Calculations on SrCuBi [P-6m2] with HSE06 hybrid DFT yield a lowest Γ-point phonon frequency excluding acoustic modes (imaginary reported as negative) of 71.82 1/cm. With HISS, we obtain for intermetallic MnCo<sub>3</sub>Ga<sub>4</sub> [P4/mmm] (+2% axial strain in the [001] direction) a D(E) averaged from about 0.2 eV below to about 0.2 eV above E<sub>F</sub> of 0.180 states/eV per atom, a spin polarization P close to the Fermi level of 1.51 %, a highest spin moment of any atom of 4.380 Bohr magnetons, a strain energy per atom of 5.799 meV atom⁻¹ and a uniaxial stress (tension positive) of 0.459 GPa. Calculations on Mg2Sc2N2SO [I4/mmm] with HSE06 hybrid DFT yield a ΔH<sub>f</sub> of -1.85 eV/atom. With SevenNet-l3i5 (machine-learned potential), we obtain for gallium aluminum bismuth antimonide (Ga<sub>3</sub>Al<sub>2</sub>Bi<sub>3</sub>Sb<sub>2</sub>) [C2] (biaxially strained by +0.8% in the (001) plane) a volume per atom of 32.7 Å^3/atom. Calculations on TaWMo2P4 [Pmm2] with MS-PBEl yield a D(E) averaged from about 0.2 eV below to about 0.2 eV above E<sub>F</sub> of 0.430 states/eV per atom. Calculations on hafnium zirconium platinum selenide (HfZrPtSe<sub>6</sub>) [P3m1] with r²SCAN+rVV10 (remark: without LO-TO splitting) yield an ω<sub>max</sub>(Γ) of 267 1/cm. Calculations on intermetallic CoFe [R-3m] with DFT (PBEsol) yield a D(E) averaged from about 0.4 eV below to about 0.4 eV above E<sub>F</sub> of 0.869 states/eV per atom, a spin polarization P close to the Fermi level of -64.89 %, a highest Γ-point phonon frequency of the simulation cell of 273.9 1/cm and a highest spin moment of any atom of 2.742 Bohr magnetons. Experimentally, CoFe (ordered CsCl type, Pm-3m) has an ordered moment of 3.05 μB (for Fe, approximate). Calculations on ordered BaS<sub>0.2</sub>Se<sub>0.8</sub> [Immm] with DFT-LDA (remark: doubtful: it includes the strain energy of another functional's geometry) yield a ΔH<sub>f</sub> of -2.08 eV/atom.